Calculated properties

compound; symmetry; system; theory; result
ordered AlP0.8As0.2; I-4; -; mBJ; hole mass (harmonic mean over directions) 0.399 m_e
Nb3Mn; Cmmm; -; AM05; volume 15.9 Å³/atom
L12 Ni3Ge; -; -; PBEsol+DMFT; "largest lasting moment of a d shell in the paramagnet 0.085 μB; largest instantaneous moment of a d shell 1.005 μB; mass enhancement of the quasiparticles 1.560"
In2Ga3AlP6; Pmm2; -; PET-MAD-S 1.6 (machine-learned potential); elastic Debye temperature 378.3 K
WCo3Al2; P4/mmm; +0.75% biaxial strain in the (001) plane; DFT-PBEsol; lowest optical phonon at the zone centre (negative if imaginary) 125.2 cm⁻¹
ordered In0.375Ga0.625As; P3m1; on the lattice of In3Ga5Sb8; DFT-HSE06; calculated band gap 0.00 eV
CuPbGeAs3; P1; -; HISS; energy of mixing from CuGe2As3 and CuPb2As3 in the Cc structure 8.239 meV/atom
In3BN4; P-43m; -; SOGGA; calculated band gap 0.00 eV